First-principles data

## SnPbO2 in P4mm, -1.5% biaxial strain in the (001) plane
PBE results
calculated band-gap energy: 0.39 eV

## CuAlCr4S8 in F-43m, -1.5% biaxial strain in the (001) plane
PBE0 results
calculated band-gap energy: 2.16 eV

## PtSSe, freestanding sheet
HSE06@PBE results
calculated band-gap energy: 2.20 eV

## 2H-silicon carbide in P6_3mc, started as wurtzite
LDA results
calculated band-gap energy: 2.17 eV
experiment: band gap 3.2 eV (2H)

## Pt2Pd2GeSi3 in Pm, -4.5% biaxial strain in the (001) plane, other dimensions held
SCAN results
calculated band-gap energy: 0.00 eV

## InSbSeTe2, freestanding sheet, on the lattice of BiSbSeTe2
HSE06 results
calculated band-gap energy: 1.11 eV

## As2Sb2SeS3Te2, sheet
HSE06 results
calculated band-gap energy: 1.50 eV

## TlO4Cl in F-43m, +2.25% biaxial strain in the (110) plane
PBE results
calculated band-gap energy: 4.50 eV